Simulation summary

When Co on Al's site in wurtzite AlN in P63mc (charge -1, 3 unpaired electrons) is calculated with DFT-PBEsol, the distance from Co to N (the 3 nearest N) is 1.99 Å, the stretching force constant between Co and N (the 3 nearest N) is 5.8 eV/Å², the distance from Co to N (the 4th nearest N) is 2.00 Å and the stretching force constant between Co and N (the 4th nearest N) is 5.2 eV/Å².